Calculated properties

## ScRuNiIn in F4̄3m
MACE-MPA-0 (machine-learned potential) results
E_f: -0.37 eV per atom

## Sr₂AlNbO₆ (strontium aluminum niobate) in Fm3̄m, +1% equibiaxial strain in (111)
DFT-r2SCAN results
volume: 12.0 Å³/atom

## SnSb₂Te₄ in R3̄m, -1.5% [11̄00] uniaxial strain
DFT (LDA) results
lowest q = 0 optical phonon frequency ν_opt (minus sign if imaginary): 38.17 cm^-1

## Pb2SnS2Te in P-3m1, -1.2% uniaxial strain along [0001]
SCAN results
volume: 28.1 Å³/atom

## V4GaGeC2 in P-6m2
rSCAN results
remark: doubtful: it includes the strain energy of another functional's geometry
E_f: -0.59 eV per atom

## Mg₅SSeTe₃ in R3m, -0.8% [0001] uniaxial strain
DFT-PBEsol results
elastic strain energy: 0.304 meV/atom
uniaxial stress (+ tensile, − compressive): -0.411 GPa

## SrZnNiSi₂N in F222
DFT-HSE06 results
electronic density of states near the Fermi level (within about 0.4 eV): 0.267 states/eV per atom
maximum zone-centre vibrational frequency of the computational cell: 989.4 cm^-1
enthalpy of mixing ΔH_mix from the I4/mmm end members SrNi₂Si₂N and SrZn₂Si₂N: 33.09 meV/atom

## V₂MoO₈ in Cmm2
DFT-HSE06 results
calculated Eg: 2.23 eV

## Sc₆AsP₂Se₃ in C2/m
DFT-r2SCAN results
volume: 19.8 Å³/atom

## CsLaHgBr6 in P312, at 1 GPa
DFT-HSE06 results
calculated Eg: 3.17 eV

## CrB₂ (chromium diboride) in R3̄m
DFT-r2SCAN results
mass density: 5.265 g/cm³
mean nearest-neighbour (NN) spacing: 1.851 Å
cell parameter a: 2.904 Å
c-axis length: 19.08 Å
average distance from the Cr site to its 10 nearest neighbors: 2.189 Å
measured: CrB2 (P6/mmm): density = 5.2 g/cm³ (ceramic, bulk density)

## NaAlH₄ (sodium aluminum hydride) in Cmcm
r2SCAN+D3(BJ) results
E_f: -0.20 eV per atom
measured: NaAlH4 (I41/a): formation enthalpy = -27 kcal/mol, or -0.195 eV/atom (298 K)

## Tl2Li3I5 in C2/m
DFT (LDA) results
remark: doubtful: this method may have relaxed the cell to another structure than the given one
electron effective mass m*: 0.54 mₑ

## NbAuAg in Cmme
DFT-r2SCAN results
cell parameter a: 3.834 Å
b-axis length: 4.204 Å
c-axis length: 13.03 Å
mass density: 12.58 g/cm³
mean nearest-neighbour (NN) spacing: 2.845 Å

## WMoAl₂ in Pm, in the WMoNi₂ lattice
rSCAN results
remark: doubtful
average electron speed at the Fermi level: 5.500 10⁵ m/s

## Hf2TiC2 in R-3m
DFT-PBEsol results
remark: without LO-TO splitting
top zone-centre optical mode: 620 cm^-1